{"compound": "AlGa₃N₃As", "space_group": "Cm", "method": "MACE-MPA-0 (machine-learned potential)", "E_form [eV atom⁻¹]": -0.4}
{"compound": "KTeSeO₆", "space_group": "Imma", "method": "r2SCAN", "remark": "doubtful: it includes the strain energy of another functional's geometry", "E_form [eV atom⁻¹]": -1.1}
{"compound": "tin silicide SnSi₁₁", "space_group": "C222", "system": "-1.6% biaxial strain in the (001) plane", "method": "PBEsol", "volume per atom [Å³ per atom]": 16}
{"compound": "Ga₂InAsSb₂", "space_group": "P3m1", "method": "AM05", "D(E) averaged from about 0.2 eV below to about 0.2 eV above EF [states/eV per atom]": 0.071}